Calculated properties

the reaction H2O2* → 2 OH* on Ir(111) precovered with 2.5 Me-amd per nm² (1.61 nm² cell, Me-amd: N,N'-dimethylacetamidinate) was studied in harmonic transition-state theory on RPBE//rev-vdW-DF2 (remark: any barrier to entering the layer is left out), where its log10 of the reaction probability per collision from the gas (300 °C, if the layer doesn't block it) equals -2.6. the gas-phase formation of Mo(CH2CHCH2)3Cl and Al(CH2CHCH2)Cl2 from Mo(CH2CHCH2)4 and AlCl3 via ligand exchange was studied in collision-limit rate theory on r²SCAN-D4//ωB97X-D3(BJ) (remark: not checked against measurements; no saddle was found, and the real rate may be far lower; one step's saddle wasn't found in DFT), where its log10 of an upper bound on the rate constant in cm³ molecule⁻¹ s⁻¹ (100 °C, high-pressure limit) equals -15.1, its log10 of an upper bound on the rate constant in cm³ molecule⁻¹ s⁻¹ (200 °C, high-pressure limit) equals -13.2, its log10 of an upper bound on the rate constant in cm³ molecule⁻¹ s⁻¹ (300 °C, high-pressure limit) equals -12.0 and its log10 of an upper bound on the rate constant in cm³ molecule⁻¹ s⁻¹ (400 °C, high-pressure limit) equals -11.1.